DFT results

compound & case & functional & remark & result \\
\hline
3-atom Nb nanocluster on the (101) face of α-cristobalite SiO2 carrying 2.4 Me3SiO groups/nm² and 2.4 OH groups/nm² & lowest form found, unreacted with the surface & DFT-PBEsol & the same calculation in r2SCAN+rVV10 missed its lab check; may include a change of the surface itself; an atom lies within the surface; rests on an intact structure that is metastable against reacting with the surface; a cluster reacted with the surface in this method; the heaped form may be barely stable, or a saddle & E_f/atom, referenced to the bulk metal 3.68 eV \\
4-atom Al cluster on TiN(111) capped by 1 ML F occupying the N sites of the following layer & lowest form found, unreacted with the surface & RPBE & the same calculation in r2SCAN+rVV10 missed its lab check; rests on an intact structure that is metastable against reacting with the surface; an idealized termination & E_f/atom, referenced to the bulk metal 1.67 eV; average energy per atom needed to remove all atoms of the cluster from the surface to vacuum as free atoms 1.49 eV; E_2 + E_2 − EN (adsorbed clusters, N the total number of atoms) 2.18 eV \\
GaN(10-10)-supported Fe_3 cluster (bare support) & lowest form found, unreacted with the surface & r2SCAN+rVV10 & this method missed its lab check & E_f/atom, referenced to the bulk metal 1.57 eV; average energy per atom needed to remove all atoms of the cluster from the surface to vacuum as free atoms 3.31 eV \\